Calculated properties

| Formula | Symmetry | System | Functional | Change in volume [%] |
|---|---|---|---|---|
| ordered In0.25Ga0.75Te0.5S0.5 | No. 156 | at 6 GPa | r2SCAN+D3(BJ) | -12.38 |